## gaseous GeMe3(OMe), name: methoxytrimethylgermane
r²SCAN-D4//ωB97X-D3(BJ) results
remark: not checked against measurements
vertical IP: 8.91 eV
adiabatic ionization potential: 8.60 eV

## 4H-SiC (space group P63mc), interstitial Fe, 4H polytype, charge -1, spin 1/2, about C1 symmetry, nucleus: Fe with 4 C at 1.98 to 2.02 Å and 6 Si at 2.19 to 2.27 Å, part of the defect and with the most spin
PBEsol on HSE06 geometries results
site spin magnetisation (Voronoi-cell integration): 0.671 electrons

## formation of the ClO3⁺/F⁻ ion pair in electron collisions with free ClO3F molecules
CCSD(T)//ωB97X-D3(BJ) results
remark: not checked against measurements
thermochemical threshold at 0 K: 10.28 eV

## a-HfO2 (6.7 OH/nm²), reaction O-H* + Hf(MeCp)2Me2 → O-Hf(MeCp)Me2* + MeCpH (Hf(MeCp)2Me2 = dimethylbis(methylcyclopentadienyl)hafnium) at a full inhibitor layer of acetic acid (bound by AcOH + OH* → C2H3O2* + H2O; 6.7 per nm²), less one molecule per cell,, surface cell area 1.19 nm², p = 10 Pa
transition-state theory on HSE06-D3(BJ)//r²SCAN+rVV10 results
remark: not checked against measurements; a higher saddle may lie on the way; a surface atom is drawn up, over an unknown barrier; from a constrained structure, not a true saddle; one patch of a glass that a learned potential made; the true top may be higher; with estimated vibrations
base-10 logarithm of the per-site net rate in s⁻¹ at 150 °C, assuming no competing reactions: -23.0
base-10 logarithm of the per-site net rate in s⁻¹ at 250 °C, assuming no competing reactions: -19.1
base-10 logarithm of the per-site net rate in s⁻¹ at 350 °C, assuming no competing reactions: -16.5

## corundum (Al2O3), lithium interstitial defect
HSE06 results
remark: a lower state may be missing; this method missed its lab check
most positive thermodynamically stable charge state: 1 e
lowest stable charge state: 0.00 e

## InGaZnO4 (space group P2/m), aluminum-on-gallium substitution neighboring a nitrogen-on-oxygen substitution, Ga and Zn arranged in rows, +2 charge state, slightly distorted from Cs to C1 symmetry
HSE06 at r²SCAN's lattice results
remark: the defect has a further local mode, which wasn't calculated
nitrogen–oxygen bond distance in the defect center: 1.363 Å
average distance between the defect Al atom and 3 neighboring O atoms: 1.776 Å

## cubic CeO2, chlorine-on-oxygen substitution
HSE06 results
remark: this charge state isn't settled
r_min(Cl–Ce), charge state q = +1: 2.63 Å
off-center displacement of Cl (charge state +1): 0.00 Å
r_min(Cl–Ce), charge state q = 0: 2.61 Å
off-center displacement of Cl (charge state 0): 0.07 Å

## amorphous indium gallium zinc oxide (In:Ga:Zn = 5:1:6 in atomic ratio) with interstitial fluorine, E_F − E_CBM = 0, Δμ = 0 with respect to ½F2
HSE06 (relaxed in HSE06) results
remark: a learned potential made the glass; not checked against measurements
formation energy standard deviation among defect sites, charge -1: 0.27 eV